hybrid DFT (HSE06) gives intermetallic ScZrRuZn [No. 216] (remark: doubtful) a Fermi velocity averaged over the Fermi surface of 3.958 10⁵ m/s.
DFT (r2SCAN) gives ZrSe (zirconium selenide) [No. 194] (remark: doubtful) a Fermi velocity averaged over the Fermi surface of 3.817 10⁵ m/s.
DFT (r2SCAN) gives intermetallic LaCo [No. 166] a Fermi velocity averaged over the Fermi surface of 1.725 10⁵ m/s.
hybrid DFT (HSE06) gives RhPtZnCd [Pmmm] (on the lattice of RhPtZnIn) (remark: doubtful) a Fermi velocity averaged over the Fermi surface of 6.810 10⁵ m/s.